Calculated properties

Crystal & Space group & Method & Formation energy [eV/atom] & observed \\
\hline
tetragonal Co4Fe3H & I4/mmm & DFT-PBE & 0.01 & - \\
AgHS & R3m & DFT-r2SCAN & -0.12 & - \\
monoclinic AlBeNaN2 & P2/m & DFT-r2SCAN & -1.07 & - \\
tetragonal Be2PdLi & P4/mmm & DFT-r2SCAN & -0.17 & - \\
rhombohedral SnSrS2 & R-3m & DFT-r2SCAN & -1.38 & - \\
orthorhombic InHg10Ba3 & Immm & r2SCAN+rVV10 & -0.48 & - \\
monoclinic Al3Co2Na5O10 & C2/m & r2SCAN+rVV10 & -2.35 & - \\
orthorhombic AgBr & Cmcm & vdW-DF-cx & -0.26 & AgBr (Fm-3m): formation enthalpy -101 kJ/mol (298 K) \\